First-principles data

amorphous Si55H45 at 1.650 g/cm³ / r2SCAN+rVV10 (remark: a learned potential made the glass) / E-modulus 37.4 GPa / mean coordination number ⟨r⟩ 3.98 / avg. bond length 2.349 Å / ΔE_form 0.157 eV/atom / hydrostatic stress (compression positive) -0.035 GPa
amorphous Si72H20C8 at 2.200 g/cm³ / r2SCAN+rVV10 (remark: a learned potential made the glass) / E-modulus 99.2 GPa / mean coordination number ⟨r⟩ 3.99 / avg. bond length 2.293 Å / ΔE_form 0.210 eV/atom / hydrostatic stress (compression positive) 1.2 GPa
a-Si78H12O10 (mass density 2.380 g cm⁻³) / r2SCAN+rVV10 (remark: a learned potential made the glass) / E-modulus 103 GPa / avg. bond length 2.248 Å / ΔE_form -0.181 eV/atom / hydrostatic stress (compression positive) 3.5 GPa
a-Si0.36C0.29H0.35 (mass density 2.078 g cm⁻³) / r2SCAN+rVV10 (remark: a learned potential made the glass) / E-modulus 116 GPa / avg. bond length 1.910 Å / ΔE_form 0.0351 eV/atom / hydrostatic stress (compression positive) -2.6 GPa